{"compound": "BaPd2Zn5", "space_group": "Immm", "method": "DFT (r2SCAN)", "free-carrier plasma frequency [eV]": 4.87, "rms Fermi velocity ⟨v_F²⟩^(1/2) [×10⁵ m/s]": 6.24, "resistivity–mean free path product (ρλ) [×10⁻¹⁶ Ω m²]": 14.0, "minimum plasma frequency [eV]": 4.23, "plasma frequency along the direction where it is highest [eV]": 5.54, "ρλ along the most favorable axis [×10⁻¹⁶ Ω m²]": 10.5}